According to r2SCAN, the (10-10) face of Y3NiIn3Sn2 in P-62m (6.5 Å film) has a specific surface energy of 0.84 J m⁻².
At the HSE06 level, the (110) face of TiVWMn in F-43m (4.2 Å film) (remark: doubtful: it includes the strain energy of another functional's geometry) shows a specific surface energy of 2.76 J m⁻².
According to LDA, the (110) face of TiMoN in I41md (4.4 Å film) (remark: doubtful: it includes the strain energy of another functional's geometry) has a specific surface energy of 3.08 J m⁻².
At the r2SCAN+rVV10 level, the (100) face of ZrNi2Cu in I4/mmm (3.8 Å film) shows a specific surface energy of 2.34 J m⁻².